* rock-salt ZnO in Fm-3m, Zr substituting for Zn, 1 in 27: HSE06 calculated maximum gap around the Fermi energy 2.304 eV, calculated HOMO-LUMO gap 0.000 eV; vs observed: undoped ZnO (phase not stated): band gap = 3.44 eV (1.6 K)